Simulation summary

According to ωB97M-V//r2SCAN+rVV10, the reaction N-H* + SiMe3(NMe2) → N-SiMe3* + HNMe2 (SiMe3(NMe2) = (dimethylamino)trimethylsilane) on α-cristobalite SiO2(101) with 4.9 NH2 per nm² (1.63 nm² cell) (remark: r2SCAN+rVV10 missed its lab check on barriers; the slab has a lower form; the surface is metastable, as it has a lower form) has an activation barrier (from the adsorbed state) of 1.37 eV and a transition-state energy (relative to the separated reactants) of 0.69 eV. According to HSE06-D3(BJ)//r2SCAN+rVV10, the reaction MoCl5 → MoCl4* + Cl* (opening one of the surface's Si-N bonds) on a-Si3N4 with 4.3 F/nm² and 4.3 NH/nm² (1.16 nm² cell) (remark: r2SCAN+rVV10 missed its lab check on barriers; its edge-sharing tetrahedra may be unusually reactive; one patch of a glass that a learned potential made; the slab has a lower form) has an activation barrier (from the adsorbed state) of 0.52 eV and a transition-state energy (relative to the separated reactants) of -0.64 eV. According to r2SCAN+rVV10, the etch step (*Si)SiF3 + HF(g) → *SiH + SiF4(g) (HF breaking the last Si-Si back bond; once the site has reacted with 2 F2) on Si(111), with one F on each top Si atom (1.15 nm² cell) (remark: this method missed its lab check on barriers; a lower path may exist; an adsorbed atom starts beneath the surface) has an activation barrier (from the adsorbed state) of 1.57 eV, a transition-state energy (relative to the separated reactants) of 1.26 eV, a reverse barrier (from the adsorbed products) of 3.52 eV and an overall barrier (largest rise from any state to a later one, desorption included) of 1.57 eV. According to r2SCAN+rVV10, the reaction O-H* + O-SiCl3* → (O)2SiCl2* + HCl (later ligand exchange; following O-H* + SiCl4 → O-SiCl3* + HCl; the grafted Si is bonded to one O of the surface) on α-phase Al2O3(0001) surface after hydroxylation, with an areal density of bridging OH of 15.3 nm⁻² (1.37 nm² cell) (remark: this method missed its lab check on barriers) has an activation barrier of 0.65 eV, a reverse barrier (from the adsorbed products) of 0.27 eV and an overall barrier (largest rise from any state to a later one, desorption included) of 0.91 eV. At the ωB97M-V//r2SCAN+rVV10 level, the reaction SiF4(g) → SiF3* + F* (dissociative adsorption; SiF3 goes to the C atom and F to the Si atom) at two bonded surface atoms (bare Si and bare C) on otherwise H-covered 4H-SiC(11-20) (1.07 nm² cell) (remark: r2SCAN+rVV10 missed its lab check on barriers) shows an activation barrier (from the adsorbed state) of 0.10 eV, a transition-state energy (relative to the separated reactants) of -0.31 eV, a reverse barrier of 2.61 eV and an overall barrier (largest rise from any state to a later one) of 0.10 eV. According to HSE06-D3(BJ)//r2SCAN+rVV10, the etch step (*Si)2(*SiH)GeH + H2O(g) → (*Si)(*SiH)GeH(OH) + *SiH (H2O breaking the Ge-Si back bond) on Si0.5Ge0.5(100)-(2×1) with one H per dimer atom (at a site where one Ge atom starts bonded to H at 1.54, Si at 2.40, Si at 2.41, Si at 2.44 Å, 1.22 nm² cell) (remark: r2SCAN+rVV10 missed its lab check on barriers; one random arrangement of the alloy) has an activation barrier (from the adsorbed state) of 1.87 eV, a transition-state energy (relative to the separated reactants) of 1.65 eV, a reverse barrier of 0.87 eV and an overall barrier (largest rise from any state to a later one) of 1.87 eV. According to RPBE//r2SCAN+rVV10, the reaction SiH3Cl(g) → SiH3* + Cl* (dissociative adsorption) at the two atoms of one dimer (bare Ge and bare Ge) on otherwise H-covered Ge(001)-2×1 (2.56 nm² cell) (remark: r2SCAN+rVV10 missed its lab check on barriers) has an activation barrier (from the adsorbed state) of 0.51 eV, a transition-state energy (relative to the separated reactants) of 0.56 eV, a reverse barrier of 1.43 eV and an overall barrier (largest rise from any state to a later one) of 0.56 eV.